Computed values

* HfZrSiGeTe₈, two-dimensional (2D) nanosheet, uniaxial ε = +1% along the shortest lattice translation: PBE in-plane lateral strain -0.098 %